Simulation summary

With DLPNO-CCSD(T)/CBS//B3LYP-D4 plus ωB97M-V/SMD solvation, we obtain for the aqueous cleavage of the Si-O bond of Si(OH)3-OCH3 (a cluster model of deposited SiO2) by F⁻ (3 additional explicit water molecules, 1 M etchant, associative mechanism) (remark: this method missed its lab check) a Gibbs free energy of association of the separated reactants into the reactant complex at 25 °C of 14.8 kJ/mol, a Gibbs free energy of the first transition state (Si-F bond formation) relative to the separated reactants at 25 °C of 41.7 kJ/mol, a Gibbs free energy change for forming the intermediate adduct from the separated reactants at 25 °C of 25.4 kJ/mol, a ΔG‡ of TS2 (Si–O scission with 2 H transfers, 25 °C) measured from the separated reactants of 74.8 kJ/mol and a Gibbs energy ΔG of the post-reactive complex relative to the reactants at infinite separation (25 °C) of 23.2 kJ/mol.

Calculations on an Al atom (bonded to 3 Cl, and to F of the surface) of intact adsorbed AlCl3 on amorphous Al₂O₃ surface with F at an areal density of 7.2 atoms/nm² (coverage 0.90 × 10¹⁴ cm⁻²) with HSE06 ΔSCF on r2SCAN+rVV10 geometries (remark: its lab check passed, but had no case like this; one small patch, and a learned potential made the glass; the surface is metastable, as it has a lower form; a bond of the surface opens) yield an Al 2p3/2 chemical shift referenced to the substrate's own Al 2p3/2 line of 0.52 eV.